First-principles data

Q: What does r2SCAN meta-GGA give for ordered Ba₀.₅Ca₀.₅Pt₄B (P6/mmm)?
A: The principal component of the electric field gradient at the boron site is -0.31 ×10²¹ V/m², the magnitude of e²qQ/h at the B site is 0.307 MHz and the highest NQR transition frequency for B is 0.153 MHz.

Task: estimate the r2SCAN+rVV10 result for the 189Os Mössbauer effect in K₂OsO₂Br₄ (I4/mmm).
Answer: quadrupolar coupling constant at the Os nucleus -54.31 mm/s, principal component of the electric field gradient at the osmium site -76.3 ×10²¹ V/m² and Os-site field-gradient asymmetry parameter 0.00